Formula & Space group & Theory & Result \\
\hline
Ir(SH)S & P21/m & r²SCAN+rVV10 shifted to the HSE06 gap & static refractive index n(0) 2.76; electronic dielectric constant 7.64; index of refraction n for 589 nm light 3.01; static electronic birefringence 0.265; Δn at 589 nm 0.312; lowest photon energy with direct absorption coefficient α$_{dir}$ ≥ 1 μm⁻¹ 2.56 eV \\
C$_{12}$H$_{22}$N$_{2}$O$_{3}$S & Pc & r²SCAN+rVV10 shifted to the HSE06 gap & static refractive index n(0) 1.66; electronic dielectric constant 2.77; index of refraction n for 589 nm light 1.69; static electronic birefringence 0.206; Δn at 589 nm 0.244; constringence 28 \\
KCaH$_{3}$ & Pnma & r²SCAN shifted to the HSE06 gap & static refractive index n(0) 1.66; electronic dielectric constant 2.75; index of refraction n for 589 nm light 1.70; static electronic birefringence 0.001; Δn at 589 nm 0.002; constringence 21 \\
Ti$_{2}$WO$_{6}$ & C2/m & r²SCAN+U shifted to the HSE06 gap & static refractive index n(0) 2.87; electronic dielectric constant 8.23; index of refraction n for 589 nm light 2.38; static electronic birefringence 0.118; Δn at 589 nm 0.329; lowest photon energy with direct absorption coefficient α$_{dir}$ ≥ 1 μm⁻¹ 0.96 eV \\